Calculated properties

[transition-state theory on PBEsol] isolated W adatom on Al(111) (remark: the same calculation in r2SCAN+rVV10 missed its lab check on barriers; functionals disagree on its spin; the prefactor is assumed, and may be tenfold off; only a scale, as the barrier is under 3 kT): adatom-surface atom exchange rate per path at 250 °C = 8.7e+11 s⁻¹, adatom-surface atom exchange rate per path at 400 °C = 2e+12 s⁻¹
[r2SCAN with HSE06 band edges] MgO, C at the O position (C_O) (remark: the host's gap may be too narrow): donor level (+/0) above Ev = 2.63 eV, donor level (+/0) below Ec = 3.91 eV, acceptor level (0/-) above Ev = 3.88 eV, acceptor level (0/-) below Ec = 2.66 eV, double acceptor level (-/2-) above Ev = 5.12 eV, double acceptor level (-/2-) below Ec = 1.42 eV
[r2SCAN+rVV10] single Au adatom on α-cristobalite SiO2(101) with 4.9 single silanols per nm², unreacted adsorbed state (remark: this method missed its lab check): energy required to remove the adatom from the surface to vacuum as a free atom = 0.55 eV
[r2SCAN] amorphous In-Ga-Zn-O (In:Ga:Zn = 1:1:4), In atom (bonded to 5 O; 3.00 Å from the defect) at interstitial H (charge +1; as a hydroxyl; nearest metals Zn at 2.4 Å, Ga at 2.5 Å, Zn at 2.7 Å, Zn at 2.7 Å and Zn at 2.7 Å) (remark: such values missed their lab check, which had only other elements; a learned potential made the glass; includes a lasting rearrangement of the glass): nuclear quadrupole interaction constant C_Q(¹¹⁵In) = -193 MHz, EFG asymmetry parameter η = 0.30
[r2SCAN] Pt (Fm3̄m), pure shear stress on the (110) plane in the [001] direction (remark: a lower, probably false magnetic state was set aside): linear-elastic shear modulus = 51 GPa
[r2SCAN+rVV10] Si(110) with top-site H termination (one H per top Si atom) and 0.8 Br per nm² substituted for H, 1.25 nm² supercell: N_broken (back bonds, per cell) = 0.0
[r2SCAN+rVV10] Ba:HfO₂ in the antipolar Pbca phase, 6.25 cation% Ba, with compensating V_O on 3.12% of O sites, σ = 0, single SQS configuration, Hf₃₀Ba₂O₆₂ (remark: not checked against measurements): shortest edge length of the pseudo-cubic unit cell = 4.987 Å, length of the middle pseudocubic axis = 5.111 Å, max(apc, bpc, cpc) = 5.267 Å
[ωB97M-V//ωB97X-D3(BJ)] gaseous MnO3, name: manganese trioxide: Mn 3d character of the orbital vacated on vertical ionization = 59 %, O 2p character of the orbital vacated on vertical ionization = 29 %, Mn 4s character of the orbital vacated on vertical ionization = 10 %, rms radius of the hole orbital for vertical ionization = 1.2 Å
[RPBE ΔSCF on r2SCAN+rVV10 geometries] (0001) face of ruthenium with 25% of its hcp hollows filled by oxygen in a 2×2 superstructure, C atom (in C6H5S; bonded to H and 2 C, and to Ru of the surface; C-C 1.44 to 1.45 Å, C-surface Ru 2.20 Å; one of 3 alike) of reacted PhSH (split into C6H5S (on O and Ru) and H (on Ru)), coverage 0.99 × 10¹⁴ cm⁻² (remark: not checked against measurements; other products may be lower): core-level C 1s binding-energy shift (relative to C bonded to H and 2 C in gaseous PhSH, 1.39 and 1.39 Å from its heavy neighbours, after adding the adsorbate-free surface's work function) = -1.30 eV
[rev-vdW-DF2] Al(N(CH3)2)(iPr-amd) adsorbed on Al/Co-terminated CoAl(110), iPr-amd: N,N'-diisopropylacetamidinate: r_max(C–N), adsorbate-internal bonds = 1.48 Å
[HSE06] H interstitial near the HfO₂–Si(001) interface, 0.3 Å into the Si from interface 1, the upper (001) face of Si against HfO2, bonded to 1 O at charge +1, bonded to 2 Hf at charge -1 (remark: one site in one model; one charge is only metastable; its depth differs with its charge; this method missed its lab check; includes rebonding): ΔQ (+1/-1) = 12.4 amu^½ Å
[one-shot HSE06 on r2SCAN+rVV10 orbitals and geometries] unsupported 2-cation-layer ZrO₂ (1̄11) slab cleaved from the monoclinic P21/c phase, bare slab, in-plane cell relaxed, areas from the unrelaxed cell (remark: not checked against measurements; the k-mesh can miss a band edge): ionization energy averaged over both surfaces = 7.97 eV, electron affinity referenced to the mean vacuum level of the two surfaces = 2.27 eV, calculated VBM–CBM gap (counting any surface states) = 5.69 eV
[ωB97M-V/SMD//B3LYP-D4] the aqueous cleavage of the Si-C bond of Si(OSiH3)(OH)2-CH3 (a cluster model of a low-k organosilicate) by water, 3 further explicit waters, in pure water, a second alternative to the lowest path found, dissociative path (remark: this method missed its lab check; rough, as a constrained structure stands in for a saddle): maximum Gibbs energy rise from the reactants or any minimum to a later transition state at 25 °C = 210.0 kJ mol⁻¹
[unimolecular rate theory on CCSD(T)//PBE0-D3(BJ)] gaseous MoOCl3, 10 Pa mixed with 100 Pa of N₂ (remark: the same calculation in ωB97M-V missed its lab check on main-group rates; faster routes may be missing): log10 of an upper bound on the total one-step unimolecular decomposition rate in s⁻¹ at 100 °C = -28.5, log10 of an upper bound on the total one-step unimolecular decomposition rate in s⁻¹ at 200 °C = -18.5, log10 of an upper bound on the total one-step unimolecular decomposition rate in s⁻¹ at 300 °C = -12.8, log10 of an upper bound on the total one-step unimolecular decomposition rate in s⁻¹ at 400 °C = -9.0, temperature giving an upper bound of 0.01 s⁻¹ on the total first-order rate constant for one-step unimolecular decomposition = 740 °C
[HSE06] an O vacancy with added H near the interface of amorphous HfO2 on amorphous InGaZnO4, 1.1 Å into the amorphous HfO2 from interface 1 (remark: one site in one model; one charge is only metastable; the passivant doesn't stay bonded at the defect; a nearby site is lower; a lower state of another sort isn't counted; includes a wider rearrangement of the stack; this method missed its lab check): Fermi level above the amorphous InGaZnO₄ VBM at which charge states +3 and +1 have equal formation energy = 3.53 eV
[HSE06 on r2SCAN geometries] β-Ga2O3 (C2/m) with Ta on 4.17% of the Ga sites (1.6×10²¹ cm⁻³), periodic array of neutral dopants, site beside 6 O, at the undoped r2SCAN lattice, no spin-orbit coupling (remark: not checked against measurements): fraction of the conduction band edge state on tantalum = 4.3 %, exchange splitting of the conduction band minimum (minority minus majority spin) = -0.028 eV